r2SCAN+SOC predicts that the (11-20) surface of Cs4ZnAs2 [R-3m] (6.2 Å film) (remark: doubtful: it includes the strain energy of another functional's geometry) has a surface energy of 0.17 J/m².
rev-vdW-DF2 gives VSeSH [Pm] a median energy of the optical transitions of 3.244 eV, an energy of mixing from VSe2H and VS2H in the R3m structure of -0.832 meV/atom and a hole mass (harmonic mean over directions) of 2.283 m_e.
HSE06 hybrid DFT gives a neutral missing La atom (V(La)) in ZnRh4La2Ge3 [P-4m2] (pure-element reservoirs, 30-atom supercell) (remark: doubtful: it includes the strain energy of another functional's geometry) a defect formation energy of 4.45 eV.
HSE06 hybrid DFT predicts that HgFr4AsP [P21/m] has a calculated band gap of 0.77 eV.
DFT (PBEsol) predicts that the SnHf4Ge (101) surface [P4/mcc] (slab thickness = 8.4 Å) has a surface energy of 1.88 J/m².
SevenNet-l3i5 (machine-learned potential) gives Pd5MnMg4 [P4/mmm] (remark: not the ground state; without LO-TO splitting) a top optical phonon of 289 cm⁻¹.
AM05 predicts that the PdKCsH4 (100) surface [I-4m2] (slab thickness = 9.1 Å) has an ionization potential of 4.07 eV.
DFT (PBEsol) gives Fe on the Mn site (Fe(Mn)) in Sn6Mn6Y [P6/mmm] (on 1 of 18 sublattice sites) a density of states within about 0.4 eV of the Fermi level of 0.566 states/eV per atom, a spin polarisation near the Fermi level of -11.85 %, a net spin moment of the cell of 37.24 μB and a largest spin moment on one atom of 2.337 μB.
DFT-LDA gives the (100) surface of YTiIr2Al [I-4m2] (6.0 Å film) a density of states within about 0.2 eV of the Fermi level of 0.576 states/eV per atom.
WC predicts that Rh on the Si site (Rh(Si)) in Si2CN4 [Aea2] (doped with 6.25% rhodium) has a calculated gap between filled and empty levels of 0.359 eV.
r2SCAN meta-GGA predicts that the (100) surface of TaRu [Cmmm] (12.2 Å film) has a calculated band gap of 0.00 eV.
PET-MAD-S 1.6 (machine-learned potential) gives the NbTiSb (100) surface [I4mm] (slab thickness = 3.5 Å) a surface energy of 1.84 J/m².
HSE06 hybrid DFT predicts that the FeYF6 (100) surface [C2/m] (slab thickness = 7.9 Å) has a net moment of 0.62 μB per atom.
HSE06 hybrid DFT predicts that the (0001) surface of V2WMo2 [R-3m] (4.4 Å film) (remark: doubtful: it includes the strain energy of another functional's geometry) has a surface energy of 3.15 J/m².
PET-MAD-S 1.6 (machine-learned potential) predicts that Y2TeS [P63/mmc] has a bulk modulus of 71 GPa.
DFT (PBEsol) gives the (100) surface of CoGa2 [I4/mmm] (4.0 Å film) a work function of 4.67 eV.
PET-MAD-S 1.6 (machine-learned potential) predicts that the (110) surface of Pd5CuIn4 [P4/mmm] (6.8 Å film) has a surface energy of 0.95 J/m².
DFT-LDA gives a neutral missing In atom (V(In)) in InNi5Te [P4/mmm] (calculated in a cell of 28 atoms) a density of states within about 0.4 eV of the Fermi level of 0.822 states/eV per atom.
r2SCAN meta-GGA gives AuSr2Sb [Fm-3m] a volume of 30.6 Å³ per atom.
r2SCAN+D3(BJ)-ATM predicts that a neutral missing Ca atom (V(Ca)) in BiAuCa [Cmc21] (calculated in a cell of 24 atoms) (remark: doubtful: the average over energy may be far from the value at the Fermi level itself, and can even change the other way) has a density of states within about 0.4 eV of the Fermi level of 0.235 states/eV per atom.
HSE12s gives Cd3Zn2S2Te3 [R3m] a calculated smallest direct gap of 0.857 eV.
DFT (PBEsol) gives Fe on the Ta site (Fe(Ta)) in A15 AuTa3 (on 1 of 24 sublattice sites) a substitution energy of 0.41 eV.
PBEsol+D3(BJ) predicts that neutral interstitial P (P(i)) in AlPS4 [C2/m] (calculated in a cell of 48 atoms) has a calculated gap between filled and empty levels of 0.370 eV.
HSE06 hybrid DFT predicts that a neutral Pt vacancy in Y4PtAl3 [Pmm2] (32-atom cell) has a density of states within about 0.4 eV of the Fermi level of 0.638 states/eV per atom.
rVV10 predicts that Sb on the vanadium site (Sb(V)) in 1T-VSe2 (on 1 of 9 sublattice sites) has a density of states within about 0.4 eV of the Fermi level of 0.665 states/eV per atom, a spin polarisation near the Fermi level of 16.56 %, a net spin moment of the cell of 1.748 μB and a largest spin moment on one atom of 0.920 μB.
PET-OMat-S (machine-learned potential) gives the Bi2SnZn (110) surface [I-42d] (slab thickness = 9.1 Å) a surface energy of 0.31 J/m².
DFT-LDA predicts that OsPuB4 [Cmmm] (remark: not the ground state) has a net moment of 0.73 μB per atom.
DFT (PBEsol) gives a neutral missing Pt atom (V(Pt)) (next to 6 Au and 6 Pt) in Au4Pt5 [I4/mmm] (calculated in a cell of 27 atoms) a density of states within about 0.4 eV of the Fermi level of 1.022 states/eV per atom.
WC gives the PdSr2Ba (001) surface [Cmcm] (slab thickness = 20.7 Å) a work function of 2.48 eV.
HSE06 hybrid DFT gives the Nb5Te (010) surface [Cmmm] (slab thickness = 6.9 Å) a calculated band gap of 0.00 eV.
BEEF-vdW gives NbCuAl [I4mm] (remark: doubtful: it includes the strain energy of another functional's geometry) an energy of formation of -0.21 eV per atom.
HISS gives a two-dimensional crystal of MoTaSe4 [Pmma] (1L) a work function of 5.79 eV.